When Zn on C's site in C (Fd-3m) (neutral, 2 unpaired electrons) is calculated with DFT-r2SCAN (remark: rough, as its spin state depends on the k-points), the on-site spring constant k_min of zinc in the most compliant direction is 23.6 eV/Å², the on-site force constant of Zn along the intermediate principal axis is 23.6 eV/Å² and the on-site spring constant k_max of zinc in the direction of greatest stiffness is 41.9 eV/Å².